[PBE] InGaAl2Se6 [R3, no. 146], (0001)-plane biaxial strain: -1.2%: volume per atom = 22.4 A^3/atom
[rSCAN] zinc-blende GaBi: volume per atom = 32.0 A^3/atom
[r²SCAN] NbZrMo2Si8 [Amm2, no. 38]: volume per atom = 14.9 A^3/atom
[PET-OMat-S (machine-learned potential)] CrPdOSe [Pm, no. 6] (remark: doubtful: it relaxed to a cell whose proportions differ from the given one's by over 8%): volume per atom = 16.0 A^3/atom
[r²SCAN] wurtzite BeSe: volume per atom = 17.3 A^3/atom
[PBE] FePt2Al [P4/mmm, no. 123]: volume per atom = 14.4 A^3/atom
[r2SCAN+rVV10] Cd2SeS [P-4m2]: volume per atom = 26.8 A^3/atom
[PBE+D3(BJ)] TaTiS2Se2 [C2/m, no. 12]: volume per atom = 19.7 A^3/atom
[rVV10] Ga2B4N5As [Cm, no. 8]: volume per atom = 13.4 A^3/atom
[PBEsol] Co2MoAl [Fm-3m, no. 225]: volume per atom = 12.3 A^3/atom
[PBE] HgZnSSe [R3m], at 2 GPa: volume per atom = 24.2 A^3/atom
[PBEsol] GaAlNBi [Pmm2]: volume per atom = 19.4 A^3/atom
[EAM (force field)] Fe2Co3Pt7Ni2 [P4mm, no. 99]: volume per atom = 12.8 A^3/atom
[PET-OMAD-S (machine-learned potential)] SnGeS3Se [Ima2], +3% biaxial strain in the (001) plane: volume per atom = 22.8 A^3/atom
[PET-OMAD-S (machine-learned potential)] TaWC2 [Pmm2, no. 25], (001)-plane biaxial strain: +2%: volume per atom = 11.1 A^3/atom
[SevenNet-0 (machine-learned potential)] Cs2SnCdI6 [P4/m, no. 83], (100)-plane biaxial strain: -0.75%: volume per atom = 46.2 A^3/atom